Calculated properties

Ta7HfC8 [P2/m], neutral Hf antisite on the Ta site (Hf(Ta)) (site 5 of 5), 32-atom supercell, elemental reference states
functional: r²SCAN+SOC
remark: doubtful: it includes the strain energy of another functional's geometry
E_form: -0.96 eV

Co2Mn5 [C2/c]
functional: DFT-PBEsol
E_f: -0.07 eV/atom

BaMgPF [P4/nmm], (100) surface, 8.6 Å film
functional: DFT-r2SCAN
calculated minimum vertical band gap: 1.903 eV

Rh3NiGa2 [P-3m1]
functional: DFT-PBEsol
compression modulus: 222 GPa

ScAgGe [P-6m2]
functional: DFT (LDA)
D(E) averaged from about 0.4 eV below to about 0.4 eV above EF: 0.382 states/eV per atom

PtCo2Ir [R-3m], (11-20) slab, t_film = 13.2 Å
functional: PET-OMat-S (machine-learned potential)
E_surf: 2.37 J/m2

Li4SeO5 [C2/c], (001) slab, t_film = 11.6 Å
functional: DFT-r2SCAN
E_surf: 0.71 J/m2

AgPt4La [F-43m], Au replacing Ag (Au(Ag)), substituted fraction x = 1/4
functional: r²SCAN-L
substitution energy: -0.06 eV

KBa2TlI6 [R3], neutral I vacancy (site 1 of 2), 30-atom cell, from the pure elements
functional: DFT-HSE06
E_form: 3.57 eV

AlIn3P2As2 [C2], neutral Al monovacancy (V(Al)), 32-atom supercell, elemental reference states
functional: DFT-PBEsol
E_form: 4.06 eV

AlAsO4 (aluminum orthoarsenate) [P21]
functional: AM05
conduction-band effective mass: 0.62 m₀

Al2In2P3As [P3m1], (11-20) slab, t_film = 10.1 Å
functional: r²SCAN+D3(BJ)-ATM
remark: doubtful: it includes the strain energy of another functional's geometry
E_surf: 0.81 J/m2

Zn2Ag3Sc [P63/mmc], (10-10) slab, t_film = 11.6 Å
functional: DFT-HSE06
vacuum work function: 4.20 eV

TaAs (tantalum monoarsenide) [I41md], Pb replacing Ta (Pb(Ta)), substituted fraction x = 1/18
functional: DFT-HSE06
calculated energy gap between occupied and unoccupied states: 0.000 eV

chalcopyrite silver indium ditelluride, Hf replacing In (Hf(In)), substituted fraction x = 1/8
functional: vdW-DF2
remark: doubtful: it includes the strain energy of another functional's geometry
substitution energy: -0.27 eV

HfPd3Te7Se [P3m1], Pt substituting for Pd (site 3 of 3), 1 in 9
functional: DFT-r2SCAN
D(E) averaged from about 0.4 eV below to about 0.4 eV above EF: 0.406 states/eV per atom

CrLiRb2Br6 [P-3m1]
functional: PBEsol+DMFT
largest lasting magnetic moment of any d shell in the paramagnetic regime: 3.159 Bohr magnetons
highest instantaneous on-site magnetic moment of the d electrons: 3.330 Bohr magnetons

Al6CuRu5 [Immm]
functional: HSE12s
D(E) averaged from about 0.4 eV below to about 0.4 eV above EF: 0.286 states/eV per atom

Ru4Rh [P-3m1], (10-10) surface, 9.3 Å film
functional: DFT-HSE06
remark: doubtful: it includes the strain energy of another functional's geometry
E_surf: 3.15 J/m2

MgGd3AlS7 [P63]
functional: N12
highest spin magnetic moment among all atomic sites: 6.698 Bohr magnetons

AlCr3FeMgO8 [R3m], neutral Cr monovacancy (V(Cr)), 28-atom supercell, elemental reference states
functional: TM
remark: not the ground state; doubtful: it includes the strain energy of another functional's geometry
E_form: 3.97 eV

InRh3Mg2 [P4/mmm], Sn replacing In (Sn(In)), substituted fraction x = 1/4
functional: DFT-HSE06
D(E) averaged from about 0.4 eV below to about 0.4 eV above EF: 0.304 states/eV per atom

InCu2Hf, thin (110)-oriented layer, thickness t ≈ 9 Å
functional: DFT-HSE06
vacuum work function: 4.61 eV

Ga3PdRh2Sc3 [P-62m], (10-10) slab, t_film = 12.4 Å
functional: DFT-HSE06
remark: doubtful
D(E) averaged from about 0.2 eV below to about 0.2 eV above EF: 0.571 states/eV per atom

Mg3MoO6 [R-3], neutral Mg interstitial, 40-atom cell
functional: DD-RSH-CAM
remark: doubtful
calculated largest energy gap near the Fermi level: 3.092 eV

GaPSe3Te [P1], Al replacing Ga (Al(Ga)), substituted fraction x = 1/6
functional: DFT-r2SCAN
substitution energy: -0.60 eV

Cs2Al2P2S [C2/m], neutral P-on-S antisite, 35-atom cell
functional: DFT-PBEsol
total spin moment ms of the cell: 1 Bohr magnetons
highest spin magnetic moment among all atomic sites: 0.389 Bohr magnetons

Cr4TaTi [F-43m], Sc replacing Ti (Sc(Ti)), substituted fraction x = 1/4
functional: r²SCAN+rVV10
substitution energy: 0.73 eV

Zn2CuIrBa4 [P-6m2], (11-20) slab, t_film = 11.1 Å
functional: HSEsol
remark: doubtful: it includes the strain energy of another functional's geometry
E_surf: 0.53 J/m2

ordered Zr2Al0.75In0.25 [Imm2]
functional: DFT-PBEsol
D(E) averaged from about 0.4 eV below to about 0.4 eV above EF: 0.946 states/eV per atom
G_VRH: 54.42 GPa
polycrystalline Young's modulus (Hill): 140.1 GPa
highest zone-center phonon frequency of the computed cell: 299.5 cm⁻¹
E_mix (ref. Zr2In and Zr2Al, both P63/mmc): 3.157 meV/atom
Poisson's ratio νH in the Hill approximation: 0.287

CrCu2Se4 [P-42m]
functional: rev-vdW-DF2
volume: 22.4 Å^3/atom

W3Mo2GeSi9 [Fmm2], neutral Mo vacancy, 45-atom cell
functional: DFT-r2SCAN
D(E) averaged from about 0.4 eV below to about 0.4 eV above EF: 0.128 states/eV per atom